Calculated properties

Formula  Symmetry  Functional  Interband part of Im ε(ω) at a photon energy of 3 eV  Interband part of Im ε(ω) at a photon energy of 5 eV
Zr2IrCu  P21/m  r2SCAN  15  11